Simulation summary

Nb at the symmetric [1$\bar{2}$10] tilt grain boundary with (10$\bar{1}$2) boundary plane in hcp Ru, substituting for Ru 2.9 Å from the boundary plane, one solute atom per 0.69 nm² / r²SCAN (remark: this method missed its lab check) / segregation energy from a substitutional site in bulk Ru (negative if bound) -0.14 eV